Computed values

Al_Ga-Be_Ga in β-Ga2O3 (charge +1, spin 1, on the Ga site with 4 O at a mean 1.84 Å and the Ga site with 6 O at a mean 2.00 Å, about C1 symmetry, nucleus: Be with 4 O at 1.59 to 1.80 Å, part of the defect, 1.8 Å from the atom with the most spin) was studied in r2SCAN on HSE06 geometries, where its isotropic part of the beryllium-9 hyperfine coupling tensor equals 3.31 MHz, its dipolar hyperfine coupling constant T of ⁹Be (A∥ = a_iso + 2T) equals 0.53 MHz, its ⁹Be nuclear quadrupolar coupling constant C_Q equals -0.86 MHz and its N↑ − N↓ in the atom's Voronoi cell equals -0.016 electrons.